Compound, Space group, Case, Theory, Remark, Result
Y₆PtIn₂, P-62m, "neutral Pt self-interstitial, periodic cell with 27 atoms", DFT-LDA, -, D(E) averaged from about 0.4 eV below to about 0.4 eV above E_F 1.206 states/eV per atom
Ti₂Pt₉Zn, P4/mmm, "neutral Ti monovacancy, periodic cell with 24 atoms", AM05, -, D(E) averaged from about 0.4 eV below to about 0.4 eV above E_F 0.710 states/eV per atom
TaV₂Si₆, C222, "neutral Ta monovacancy, periodic cell with 36 atoms", GGA-PBEsol, -, D(E) averaged from about 0.4 eV below to about 0.4 eV above E_F 0.392 states/eV per atom
Rh₂Cu, P-3m1, "Co dopant on a Cu site, 1/9 substitution", HSE06 hybrid DFT, "doubtful: the cells may be in different spin or electronic states, so their differences needn't come from the stated change", D(E) averaged from about 0.4 eV below to about 0.4 eV above E_F 0.592 states/eV per atom; spin polarization P close to the Fermi level -54.62 %; total spin moment m_s of the cell 24.97 μB
Mg2Pd, I41/amd, "neutral Mg vacancy (6-fold site), 48-atom cell", MS-PBEl, -, D(E) averaged from about 0.4 eV below to about 0.4 eV above E_F 0.387 states/eV per atom
LaInAl, Pnma, "Tl dopant on an In site, 25% Tl substitution", HISS, -, D(E) averaged from about 0.4 eV below to about 0.4 eV above E_F 0.533 states/eV per atom
Sc₄Ti₂Zn₇, R3m, -, GGA-PBEsol, -, D(E) averaged from about 0.4 eV below to about 0.4 eV above E_F 1.046 states/eV per atom; spin polarization P close to the Fermi level 5.35 %; maximum site-projected spin moment 1.228 μB; ΔH_mix relative to Sc₆Zn₇ (R-3m) and Ti₆Zn₇ (R-3m) 43.99 meV atom⁻¹
La₃PtSi₃, P-1, -, SG4, -, D(E) averaged from about 0.4 eV below to about 0.4 eV above E_F 0.715 states/eV per atom
ZrTa₂N, P4/nmm, "O dopant on a N site, 1/8 substitution", r2SCAN meta-GGA, -, D(E) averaged from about 0.4 eV below to about 0.4 eV above E_F 0.671 states/eV per atom
Ni₅InP, P4/mmm, "neutral In monovacancy, periodic cell with 28 atoms", OFR2, -, D(E) averaged from about 0.4 eV below to about 0.4 eV above E_F 0.950 states/eV per atom
Fe₃Co₃Ni₄, P3m1, "Zn dopant on a Co site (next to 6 Co, 3 Fe and 3 Ni), 11.1% Zn substitution", GGA-PBEsol, -, D(E) averaged from about 0.4 eV below to about 0.4 eV above E_F 1.096 states/eV per atom; spin polarization P close to the Fermi level -36.13 %; total spin moment m_s of the cell 40.99 μB; maximum site-projected spin moment 2.396 μB
Zr2AgIn, P4/mmm, -, HSE06 hybrid DFT, -, D(E) averaged from about 0.4 eV below to about 0.4 eV above E_F 0.653 states/eV per atom
Ni₁₇PtSi₆, C2, -, HSE06 hybrid DFT, -, D(E) averaged from about 0.4 eV below to about 0.4 eV above E_F 0.379 states/eV per atom
Y₂RuNiGa₄, Amm2, "neutral H interstitial defect, periodic cell with 32 atoms", HSE12s, -, D(E) averaged from about 0.4 eV below to about 0.4 eV above E_F 0.463 states/eV per atom
ZrCo3B2, P6/mmm, "Ga substituting for B, 1 in 12", WC, -, D(E) averaged from about 0.4 eV below to about 0.4 eV above E_F 0.550 states/eV per atom
hcp Fe, -, "Ag at a substitutional site, 1/36 substitution", r2SCAN meta-GGA, -, D(E) averaged from about 0.4 eV below to about 0.4 eV above E_F 0.921 states/eV per atom; spin polarization P close to the Fermi level -69.91 %; total spin moment m_s of the cell 96.26 μB; maximum site-projected spin moment 2.907 μB
HfZr₃Co₄, Pmmm, "neutral Hf monovacancy, periodic cell with 32 atoms", N12, -, D(E) averaged from about 0.4 eV below to about 0.4 eV above E_F 0.961 states/eV per atom
Pd₅AgP, P4/mmm, "In dopant on an Ag site, 1/4 substitution", BEEF-vdW, -, D(E) averaged from about 0.4 eV below to about 0.4 eV above E_F 0.472 states/eV per atom
HfTi₃Al₂, P-3m1, "Pb dopant on an Al site, 1/12 substitution", r2SCAN+rVV10, -, D(E) averaged from about 0.4 eV below to about 0.4 eV above E_F 0.902 states/eV per atom
La₂Pd₄BiSb₃, P-4m2, "Cu dopant on a Pd site (site 2 of 3), 1/16 substitution", GGA-PBEsol, -, D(E) averaged from about 0.4 eV below to about 0.4 eV above E_F 0.420 states/eV per atom
NiCuSn4, P4/mmm, "Cd substituting for Sn, 1 in 16", r2SCAN meta-GGA, -, D(E) averaged from about 0.4 eV below to about 0.4 eV above E_F 0.370 states/eV per atom
La₅Pd₂Au, I4/mcm, "neutral Au monovacancy, periodic cell with 32 atoms", r2SCAN+SOC, -, D(E) averaged from about 0.4 eV below to about 0.4 eV above E_F 1.073 states/eV per atom
TiAl3, I4/mmm, "La substituting for Ti (site 2 of 2), 25% La", GGA-PBEsol, -, D(E) averaged from about 0.4 eV below to about 0.4 eV above E_F 0.441 states/eV per atom
Au3Ag7Zn, P3, "neutral Zn-on-Ag antisite (next to 9 Ag and 3 Au), 33-atom cell", r2SCAN+SOC, doubtful, D(E) averaged from about 0.4 eV below to about 0.4 eV above E_F 0.253 states/eV per atom
HfNb₂B₄, Immm, "neutral Hf-on-Nb antisite, periodic cell with 35 atoms", HSE06 hybrid DFT, -, D(E) averaged from about 0.4 eV below to about 0.4 eV above E_F 0.136 states/eV per atom
ZrNb₂MoS₈, P3m1, "neutral Mo-on-Nb antisite (site 2 of 2), periodic cell with 36 atoms", HSE06 hybrid DFT, -, D(E) averaged from about 0.4 eV below to about 0.4 eV above E_F 0.204 states/eV per atom; spin polarization P close to the Fermi level -41.03 %; maximum site-projected spin moment 0.592 μB
Ti₂CoCu₃Al₂, Pm, "neutral Ti monovacancy (next to 4 Al, 6 Cu and 4 Ti), periodic cell with 32 atoms", GGA-PBEsol, -, D(E) averaged from about 0.4 eV below to about 0.4 eV above E_F 0.657 states/eV per atom
Ta₃WSe₈, -, 2D form, MS-PBEl, -, D(E) averaged from about 0.4 eV below to about 0.4 eV above E_F 0.449 states/eV per atom
Mg2IrAl3, R-3m, "neutral Ir vacancy, 24-atom cell", rev-vdW-DF2, -, D(E) averaged from about 0.4 eV below to about 0.4 eV above E_F 0.333 states/eV per atom
La3CuAl3Si2, P31m, "In substituting for Si, 1 in 6", SOGGA, -, D(E) averaged from about 0.4 eV below to about 0.4 eV above E_F 0.491 states/eV per atom
HfZr₃MoC₅, R3m, "B dopant on a C site (site 3 of 5), 1/15 substitution", GGA-PBEsol, -, D(E) averaged from about 0.4 eV below to about 0.4 eV above E_F 0.279 states/eV per atom
Au₄Al₃, I4/mmm, -, r2SCAN+SOC, -, D(E) averaged from about 0.4 eV below to about 0.4 eV above E_F 0.176 states/eV per atom